DFT results

Formula & Symmetry & Functional & Bulk modulus B [GPa] \\
\hline
Zr2SnGeO8 & No. 121 & MACE-MPA-0+D3(BJ) (machine-learned potential) & 216 \\
Hf2Zr3TiC2N4 & No. 38 & PET-OMat-S (machine-learned potential) & 238 \\
AlGa2P2As & No. 44 & GFN1-xTB (tight binding) & 62 \\
BaSbCl & No. 9 & PET-OMAD-S (machine-learned potential) & 26 \\